clean Co(0001) surface, surface Co atom (bonded to 9 Co, and to O of the adsorbate; 0.1 Å above the adsorbate-free surface's top heavy atom; one of 3 alike) beside intact adsorbed OH, θ = 1.19 nm⁻² | r2SCAN on r2SCAN+rVV10 geometries | ground-state partial charge on Co from Bader analysis 0.19 e | QTAIM charge of Co in the presence of the core hole, including the hole's charge 0.06 e | Co atomic spin moment (ground state) 1.91 μ_B | μ_spin(Co) with the core hole 0.59 μ_B